DFT results

polar orthorhombic (Pca21) Hf0.5Zr0.5O2 with Zn on 3.12% of the cation sites and compensating vacancies on 1.56% of the O sites, stress-free, one quasi-random Zr16Hf15ZnO63 cell, uniform polarization reversal with the polar and spacer layers swapping roles by DFT-PBEsol (remark: not checked against measurements) => E_reversed − E_initial (dopants fixed in place) 17.9 meV per formula unit, ½ΔP on switching, c-axis component 50.8 μC/cm2
strontium-doped HfO2 in the polar Pca2_1 phase, Sr on 3.12% of cation sites with compensating V_O on 1.56% of O sites, (111) thin film, in-plane biaxial strain +1%, one Hf31SrO63 quasirandom supercell, homogeneous ferroelectric switching along the polar/spacer layer-exchange path by DFT (LDA) (remark: not checked against measurements) => E_reversed − E_initial (dopants fixed in place) 18.1 meV per formula unit, ½ΔP on switching, c-axis component 50.8 μC/cm2
polar Pca2₁ phase of HfO2 with 6.25 cat.% Ce, (111) thin film, in-plane biaxial strain +1%, one Hf30Ce2O64 quasirandom supercell, homogeneous ferroelectric switching along the polar/spacer layer-exchange path by r²SCAN+rVV10 (remark: not checked against measurements) => E_reversed − E_initial (dopants fixed in place) 0.0 meV per formula unit, ½ΔP on switching, c-axis component 49.4 μC/cm2, projection of the spontaneous electric polarisation onto the film normal 28.5 μC/cm2
substoichiometric polar Pca2_1 ZrO2 with uncompensated oxygen vacancies occupying 6.25% of the O sublattice, zero stress, Zr32O60 supercell, homogeneous polarization switching via the tetragonal phase by DFT (LDA) (remark: not checked against measurements) => E_reversed − E_initial (dopants fixed in place) 0.4 meV per formula unit, ½ΔP on switching, c-axis component 61.5 μC/cm2
strontium-doped ZrO2 in the polar Pca2_1 phase, Sr on 3.12% of cation sites with compensating V_O on 1.56% of O sites, (001) thin film, in-plane biaxial strain +2%, one Zr31SrO63 quasirandom supercell, homogeneous ferroelectric switching along the polar/spacer layer-exchange path by r²SCAN+rVV10 (remark: not checked against measurements) => E_reversed − E_initial (dopants fixed in place) 13.7 meV per formula unit, ½ΔP on switching, c-axis component 41.2 μC/cm2
polar orthorhombic (Pca21) Hf0.5Zr0.5O2 with La on 3.12% of the cation sites, Al on 3.12% of the cation sites and compensating vacancies on 1.56% of the O sites, stress-free, one quasi-random Hf15Zr15LaAlO63 cell, uniform polarization reversal with the polar and spacer layers swapping roles by DFT-PBEsol (remark: not checked against measurements) => E_reversed − E_initial (dopants fixed in place) 15.2 meV per formula unit, ½ΔP on switching, c-axis component 47.9 μC/cm2
substoichiometric polar Pca2_1 Hf0.25Zr0.75O2 with uncompensated oxygen vacancies occupying 4.69% of the O sublattice, stress-free cell, one SQS of composition Zr24Hf8O61, uniform +P to -P reversal, polar ↔ spacer layers by r²SCAN+rVV10 (remark: not checked against measurements; an electronic state is unsure; a structure wasn't relaxed in its final electronic state) => E_reversed − E_initial (dopants fixed in place) 22.7 meV per formula unit
polar orthorhombic (Pca21) Hf0.5Zr0.5O2 with Lu on 12.5% of the cation sites and Nb on 12.5% of the cation sites, stress-free cell, one SQS of composition Hf12Zr12Lu4Nb4O64, uniform +P to -P reversal, polar ↔ spacer layers by r²SCAN+rVV10 (remark: not checked against measurements) => E_reversed − E_initial (dopants fixed in place) -5.0 meV per formula unit, ½ΔP on switching, c-axis component 53.8 μC/cm2
cobalt-doped HfO2 in the polar Pca2_1 phase, Co on 6.25% of cation sites with compensating V_O on 3.12% of O sites, stress-free, single Hf30Co2O62 special quasirandom structure, collective polarization reversal through the nonpolar tetragonal intermediate by DFT-r2SCAN (remark: not checked against measurements) => E_reversed − E_initial (dopants fixed in place) 18.9 meV per formula unit, ½ΔP on switching, c-axis component 44.6 μC/cm2
polar orthorhombic (Pca21) Hf0.5Zr0.5O2 with Sc on 3.12% of the cation sites and Ta on 3.12% of the cation sites, stress-free cell, one SQS of composition Hf15Zr15ScTaO64, uniform +P to -P reversal, polar ↔ spacer layers by r²SCAN+rVV10 (remark: not checked against measurements) => E_reversed − E_initial (dopants fixed in place) -0.2 meV per formula unit, ½ΔP on switching, c-axis component 53.7 μC/cm2
polar orthorhombic (Pca21) Hf0.5Zr0.5O2 with Nb on 12.5% of the cation sites and compensating vacancies on 3.12% of the cation sites, stress-free, one quasi-random Zr14Hf13Nb4O64 cell, uniform polarization reversal with the polar and spacer layers swapping roles by r²SCAN+rVV10 (remark: not checked against measurements) => E_reversed − E_initial (dopants fixed in place) 10.2 meV per formula unit, ½ΔP on switching, c-axis component 56.4 μC/cm2
polar orthorhombic (Pca21) ZrO2 with Lu on 12.5% of the cation sites and Nb on 12.5% of the cation sites, stress-free cell, one SQS of composition Zr24Lu4Nb4O64, uniform +P to -P reversal, polar ↔ spacer layers by r²SCAN+rVV10 (remark: not checked against measurements) => E_reversed − E_initial (dopants fixed in place) -3.5 meV per formula unit, ½ΔP on switching, c-axis component 53.3 μC/cm2
yttrium-doped ZrO2 in the polar Pca2_1 phase, Y on 6.25% of cation sites with compensating V_O on 1.56% of O sites, Zr30Y2O63 SQS (one configuration), (001) film strained biaxially by +3%, collective polarization reversal, o-t-o path by DFT (LDA) (remark: not checked against measurements; the tetragonal structure is no minimum here, so the path may pass by others) => E_reversed − E_initial (dopants fixed in place) 10.8 meV per formula unit, ½ΔP on switching, c-axis component 41.9 μC/cm2
polar orthorhombic (Pca21) ZrO2 with Lu on 3.12% of the cation sites and Ta on 3.12% of the cation sites, stress-free cell, one SQS of composition Zr30LuTaO64, uniform +P to -P reversal, polar ↔ spacer layers by DFT-r2SCAN (remark: not checked against measurements) => E_reversed − E_initial (dopants fixed in place) 0.0 meV per formula unit, ½ΔP on switching, c-axis component 51.5 μC/cm2
polar Pca2₁ phase of HfO2 with 6.25 cat.% Si, Hf30Si2O64 SQS (one configuration), (111) film strained biaxially by +2%, collective polarization reversal, o-t-o path by r²SCAN+rVV10 (remark: not checked against measurements; the polar phase is strongly distorted; the tetragonal structure is distorted) => E_reversed − E_initial (dopants fixed in place) 2.3 meV per formula unit, ½ΔP on switching, c-axis component 33.9 μC/cm2, projection of the spontaneous electric polarisation onto the film normal 19.4 μC/cm2
calcium-doped HfO2 in the polar Pca2_1 phase, Ca on 3.12% of cation sites with compensating V_O on 1.56% of O sites, (001) thin film, in-plane biaxial strain +3%, one Hf31CaO63 quasirandom supercell, homogeneous ferroelectric switching along the polar/spacer layer-exchange path by DFT (LDA) (remark: not checked against measurements) => E_reversed − E_initial (dopants fixed in place) 9.3 meV per formula unit, ½ΔP on switching, c-axis component 43.2 μC/cm2